| Crystal | Theory | Remark | Ti-I separation at the saddle point for the dissociating bond [Å] | Modulus of the imaginary harmonic frequency of the transition structure on a rigid slab [cm-1] | Bader charge on the adsorbate in the transition state (net) [e] | ZPE correction to the forward barrier [eV] |
|---|---|---|---|---|---|---|
| elementary step Ti(NH)I₄* → Ti(NH)I₃* + I* at the N/Ti-terminated (100) surface of TiN | rev-vdW-DF2 | the barrier may be too low, as DFT didn't follow the whole path | 4.44 | 9 | -1.21 | 0.00 |